First-principles data

formula  symmetry  case  functional  nearest-neighbor Cd-O distance (charge state +1) [angstrom]  off-centre displacement of the Cd atom at charge +1 [angstrom]  nearest-neighbor Cd-O distance (charge state 0) [angstrom]  off-centre displacement of the Cd atom at charge 0 [angstrom]
ordered Mg0.5Zn0.5O  Pmc21  Mg-site Cd, ordered alloy  DD-RSH-CAM  2.09  0.21  2.15  0.00